First-principles data

| formula | space group | system | theory | remark | result |
|---|---|---|---|---|---|
| Li2CdSiTe4 | I-42m, No. 121 | - | DFT-LDA | - | C44 9.28 GPa; highest Γ-point phonon frequency of the simulation cell 387.1 cm-1; ν_VRH 0.355; longitudinal sound velocity vl (polycrystalline) 3.138 km s⁻¹; polycrystalline transverse sound velocity 1.487 km s⁻¹; elastic Debye temperature θD 162.6 K |
| Hf2ZrS3Se3 | R3, No. 146 | - | DFT-LDA | doubtful: it includes the strain energy of another functional's geometry | enthalpy of formation -1.51 eV/atom |
| ordered In0.8Ga0.2Te0.6Se0.4 | R-3m, No. 166 | - | r²SCAN | - | enthalpy of formation -0.40 eV/atom |
| ordered In0.25Al0.75As0.75Sb0.25 | P3m1, No. 156 | As_{In} (q = 0), 32-atom cell, from the pure elements | GGA-PBEsol | - | formation energy 1.48 eV |
| barium iridium phosphide BaIrP | Cmce, No. 64 | (001) face, 15.4 Å film | GGA-PBEsol | - | electronic density of states near the Fermi level (within about 0.2 eV) 0.827 states/eV per atom |
| Y4Au5In | P4/mmm | (110) surface, 5.0 Å film | HSE | doubtful: it includes the strain energy of another functional's geometry | surface energy per unit area 0.90 J m⁻² |
| ordered Hf0.2Zr0.6Ti0.2N | I4mm, No. 107 | O_{N} (next to 4 Hf and 2 Zr), 1 in 25 | GGA-PBEsol | - | electronic density of states near the Fermi level (within about 0.4 eV) 0.365 states/eV per atom |
| rubidium gold chloride Rb2AuCl | R-3m, No. 166 | V_{Cl} (q = 0), 28-atom cell, from the pure elements | r²SCAN | - | formation energy 4.55 eV |
| La4As2TeS | Imma | (110) surface, 6.1 Å film | HSE | - | work function φ 2.77 eV |
| ordered Sc0.875Ga0.125N | C2/m, No. 12 | V_{Sc} (q = 0) (site 4 of 4), 32-atom cell, from the pure elements | MACE-MPA-0 (machine-learned potential) | - | formation energy 7.63 eV |
| intermetallic Hf3TiIn | Cmcm, No. 63 | - | r²SCAN | - | average volume per atom 21.0 Å^3/atom |
| (10-10)-oriented intermetallic Zr2Ni4ZnAl surface | P-3m1, No. 164 | 3.5 Å film | MS-B86bl | - | work function φ 3.44 eV |